First-principles data

Formula	System	Method	Remark	Total EI cross section (100 eV) [Å²]	Total EI cross section (200 eV) [Å²]	Total EI cross section (500 eV) [Å²]	Total EI cross section (1000 eV) [Å²]
gaseous WO2Cl	name: chlorodioxotungsten	binary-encounter-Bethe (BEB) theory on G0W0 levels//ωB97X-D3(BJ)	not checked against measurements	10.5	8.70	5.29	3.25
gaseous GaCl3(CO)	name: carbonyltrichlorogallium	binary-encounter-Bethe (BEB) theory on G0W0 levels//ωB97X-D3(BJ)	not checked against measurements	14.7	11.9	7.27	4.51
gaseous AlBr2I	name: dibromoiodoaluminium	binary-encounter-Bethe (BEB) theory on G0W0 levels//ωB97X-D3(BJ)	not checked against measurements	14.9	10.9	5.96	3.51
gaseous InF	name: indium monofluoride	binary-encounter-Bethe (BEB) theory on G0W0 levels//ωB97X-D3(BJ)	not checked against measurements	5.59	4.95	3.24	2.06
gaseous PdCl2	name: palladium dichloride	binary-encounter-Bethe (BEB) theory on G0W0 levels//ωB97X-D3(BJ)	not checked against measurements	12.1	9.68	5.76	3.51
gaseous SiFBrI2	name: bromofluorodiiodosilane	binary-encounter-Bethe (BEB) theory on G0W0 levels//ωB97X-D3(BJ)	not checked against measurements	16.8	12.6	7.13	4.25
gaseous SeO	name: selenium monoxide	binary-encounter-Bethe (BEB) theory on G0W0 levels//ωB97X-D3(BJ)	not checked against measurements	5.20	4.16	2.46	1.49